Computed values

LaLuCu₂O₂Te₂ (P4mm, no. 99) was studied in SevenNet-0 (machine-learned potential), where its formation energy equals -1.9 eV/atom.

TaIr₂Ga (P4/mmm, no. 123) was studied in BEEF-vdW, where its formation energy equals -0.6 eV/atom.

ordered PbSe₀.₅S₀.₂₅Te₀.₂₅ (Pm, no. 6) was studied in HSE06, where its calculated band gap equals 1.3 eV.

Ca₃Ga₂O₆ (I4/mmm, no. 139) was studied in MACE-MPA-0 (machine-learned potential), where its shear modulus (Hill average) equals 45.14 GPa, its Young's modulus (Hill average) equals 120.9 GPa, its elastic constant C11 equals 167.3 GPa, its elastic constant C12 equals 153.1 GPa, its elastic constant C13 equals 61.28 GPa and its elastic constant C33 equals 239.5 GPa.

Within EAM (force field), TaPt2Cu (Pmmm) is found to have a lowest optical phonon at the zone centre (negative if imaginary) of 37.94 cm⁻¹.

Cd₄Mg₃Se₂Te₅ (R3m, no. 160) was studied in PBEsol, where its formation energy equals -0.6 eV/atom.

Mn₃MoRu₂ (P4/mmm, no. 123) was studied in PBEsol (remark: doubtful), where its volume equals 13 Å³/atom.

β1-Cu3Al (Fm-3m) was studied in PET-OMat-S (machine-learned potential), where its volume equals 12 Å³/atom.

Within HISS, MgTeO₄ (I4̄, no. 82) is found to have an elastic constant C33 of 19.47 GPa, an elastic constant C44 of 5.17 GPa, a Poisson's ratio (Hill average) of 0.216, a longitudinal speed of sound in a polycrystal of 2.795 km/s, a transverse speed of sound in a polycrystal of 1.682 km/s and an elastic Debye temperature of 194.1 K.

Within MS-PBEl, ZnSnBi₂ (I4̄2d, no. 122) is found to have a density of states within about 0.2 eV of the Fermi level of 0.105 states/eV per atom.

Within PBEsol, WMoRu₅Ir (Amm2, no. 38) is found to have an elastic Debye temperature of 509.3 K.

Li₅HF₄ (R3̄m, no. 166) was studied in PET-MAD-S 1.6 (machine-learned potential), where its volume equals 8 Å³/atom.